At the r2SCAN ΔSCF on HSE06 geometries level, a Si atom (bonded to 4 O at 1.62 to 1.64 Å; 2.8 Å from the defect's centre; 3.7 Å into the amorphous SiO2 from the other interface) at an O vacancy (charge +2; 5.1 Å into the amorphous SiO2 from the interface) in a stack of SiO2 on Si3N4 (remark: atoms' shifts narrowly missed their lab check; one small model of the interface; the frozen core made Si's shifts 12% too large in test molecules; includes this model's interface dipole) shows a core-level Si 2p binding-energy shift (relative to the mean line inside the amorphous Si3N4 without the defect) of 2.89 eV.